formula & system & method & remark & result \\
\hline
BMe3 adsorbed on bare C54-TiSi2(001) & molecular adsorption, coverage 0.64 nm⁻² & r²SCAN+rVV10 & the thin slab distorts; the surface is metastable, as it has a lower form; a bond of the surface opens & shortest bond from adsorbate C to surface Ti 2.45 angstrom; shortest bond from adsorbate B to surface Si 2.15 angstrom; largest change in B-C bond length on adsorption 0.070 angstrom; largest change in C-H bond length on adsorption 0.026 angstrom \\
AlN (wurtzite), B content 16.7% of cation sites & (0001) thin film under +3% biaxial strain, one quasirandom Al$_{40}$B$_{8}$N$_{48}$ supercell, monodomain state & r²SCAN+rVV10 & this method missed its lab check & piezoelectric strain coefficient d$_{33}$,f of a clamped thin film, normal to the film plane 6.80 pm/V \\
Ru_n cluster (n = 2) on Si(100)-(2×1) precovered with one NH$_{2}$ + H pair per dimer, all NH$_{2}$ on a single side of the dimer row & minimum-energy geometry found, adsorbate–surface reaction allowed & HSE06+D3(BJ)//r²SCAN+rVV10 & the same calculation in r2SCAN+rVV10 missed its lab check; an atom lies within the surface; it reacts with the surface, and a lower structure may well be missing; the program warned about an electronic state & per-atom atomization energy of the supported cluster, to free atoms and the bare surface 4.59 eV \\
surface reaction CHCCCH$_{2}$CHC* + O* ⟶ CHCCCHCHC* + OH* on the Rh(211) slab & - & optB88-vdW//rev-vdW-DF2 & the same calculation in rev-vdW-DF2 missed its lab check & ΔE‡ from the separately adsorbed reactants 1.19 eV \\
gas-phase proton-transfer reaction TaBr$_{5}$ + N$_{2}$H$_{4}$ → Ta(NH$_{2}$NH)Br$_{4}$ + HBr & - & transition-state theory with Eckart tunneling on r²SCAN-D4//ωB97X-D3(BJ) & the same calculation in ωB97M-V missed its lab check on rates; overstated, as the saddle lies below the reactants & log₁₀[k$_{∞}$(100 °C)/(cm³ molec⁻¹ s⁻¹)] -11.9; log₁₀[k$_{∞}$(200 °C)/(cm³ molec⁻¹ s⁻¹)] -12.7; log₁₀[k$_{∞}$(300 °C)/(cm³ molec⁻¹ s⁻¹)] -13.2; log₁₀[k$_{∞}$(400 °C)/(cm³ molec⁻¹ s⁻¹)] -13.5 \\
amorphous InGaZnO4 of low density (5.53 g/cm³) & O atom (bonded to 1 In, 1 Ga and 2 Zn; 3.45 Å from the defect) at an O vacancy holding one H (charge -1; as H on metal; the missing O was bonded to 2 In and 1 Ga; nearest metals In at 1.4 Å, In at 2.1 Å, Ga at 2.7 Å, Ga at 3.2 Å and Zn at 3.2 Å) & HSE06 on r²SCAN geometries & such values missed their lab check; a learned potential made the glass; it may ionize in a larger cell; metals trap two of the electrons, and in HSE06 such forms are almost never as stable as charge +1 & nuclear quadrupole coupling constant C_Q of ¹⁷O 3.40 MHz \\
hydroxylated beta-Ga$_{2}$O$_{3}$ (010) surface with 5.8 terminal and 5.8 bridging OH groups per square nanometre & reaction O-GaMe2* + N2O → O-GaMe(OMe)* + N2 (oxidant's insertion; following O-H* + GaMe3 → O-GaMe2* + CH4; the grafted Ga is bonded to one O and one OH of the surface), surface cell area 1.37 nm² & HSE06-D3(BJ)//r²SCAN+rVV10 & not checked against measurements & energy of adsorption before reaction, with negative values for bound states -0.30 eV; ΔE$_{rxn}$ from the separated reactants to the separated products -2.91 eV; E$_{rxn}$ at the most stable site found (separated products vs. separated reactants) -3.40 eV; energy change from separated reactants to products still adsorbed on the surface -3.06 eV; desorption energy of the gaseous product 0.15 eV \\
MgO/BeO superlattice (rock salt, (110) orientation) & alternating 4 and 2 cation layers, zero stress, space group P21, pseudocubic axes with a ≤ b & r²SCAN+rVV10 & this method missed its lab check & frequency of the soft mode polarized along a 203 cm⁻¹; soft phonon frequency for polarization along b 341 cm⁻¹; wavenumber of the soft transverse optical phonon polarised along c 250 cm⁻¹; proportion of the ionic dielectric response along a arising from the soft phonon 0.20; soft-mode dielectric strength normalised to the sum over all polar phonons (E ∥ b) 0.20; soft-mode fraction of the ionic dielectric tensor component ε$_{ion}$,cc 0.11 \\
gas-phase dissociation HfCpCl → HfCp + Cl & - & CCSD(T)//ωB97X-D3(BJ) & not checked against measurements; a ground state's spin is unsure; spin-contaminated & dissociation energy at 0 K 5.32 eV \\
transformation of NH$_{2}$OH plus GeH$_{2}$(SiH$_{3}$)$_{2}$ into GeH$_{2}$(ONH$_{2}$)(SiH$_{3}$) plus SiH$_{4}$ under aqueous conditions & in pure water, 1 M undissociated molecules, continuum solvation only & ωB97M-V/C-PCM//B3LYP-D4 & checked against only a few measurements & ΔG at 25 °C 5.0 kJ/mol \\
amorphous 2:1:1 indium-gallium-zinc oxide & Ga atom (neighbours O at 1.82, 1.83, 1.88 and 2.10 Å; H at 1.74 Å; nearest metal Ga at 2.98 Å; 1.74 Å from the defect) at an O vacancy holding two H (charge +1; as two H on metals; the missing O was bonded to 1 In, 1 Ga and 2 Zn; nearest metals In at 1.8 Å, Zn at 2.2 Å, Zn at 2.2 Å, Ga at 2.3 Å and Zn at 3.5 Å) & HSE06 on r²SCAN geometries & a learned potential made the glass; the structure isn't a minimum in HSE06; this method's Ga and In couplings were 30 to 70% too small in two measured radicals; the isotropic part lacks core polarization; this form is never the stable one in HSE06 & isotropic component of the ⁶⁹Ga hyperfine coupling tensor -70.4 MHz; principal ⁶⁹Ga hyperfine coupling constant of smallest magnitude -41.5 MHz; intermediate-magnitude ⁶⁹Ga A-tensor principal component -83.7 MHz; largest-magnitude ⁶⁹Ga A-tensor principal component -86.0 MHz \\
vacuum-separated ZrO$_{2}$ (112) slab containing 8 cation planes and constructed from the tetragonal structure (space group P42/nmc) & orientation given for a 3.6 × 3.6 × 5.2 Å bulk cell, 1 × 2 nitrogen atoms replacing 1 × 3 oxygen atoms per 37 Å² cell on each face & HSE06 on r²SCAN+rVV10 geometries & not checked against measurements; it may have no barrier to the lower form; only metastable & surface energy (mean of both faces, relative to the crystal and free NH3 and H2O at 0 K) 3.25 J m-2; relative energy (references: monoclinic P21/c bulk, free NH$_{3}$ and free H$_{2}$O, 0 K) 1033.6 meV per cation; reaction energy per 3 O replaced by 2 N in the bare film, consuming NH$_{3}$ and releasing H$_{2}$O (negative if favorable) 3.807 eV; absolute vacuum-level difference between the two surfaces 0.19 eV; change in ionization potential relative to the bare film (from the bulk VBM, averaged over both surfaces) -0.27 eV \\